{"compound": "hydroxylated α-cristobalite SiO2(101) (single silanols, 4.9 OH/nm²)", "system": "reaction O-H* + AsCl3 → O-AsCl2* + HCl (first ligand exchange), 1.63 nm² cell", "method": "transition-state theory on HSE06-D3(BJ)//r²SCAN+rVV10 with a ωB97M-V cluster correction", "remark": "r2SCAN+rVV10 missed its lab check on barriers", "log10 of the first-order rate constant in s⁻¹ for barrier crossing from the adsorbed state at 300 °C": 2.8, "log10 of the first-order rate constant in s⁻¹ for barrier crossing from the adsorbed state at 400 °C": 4.1}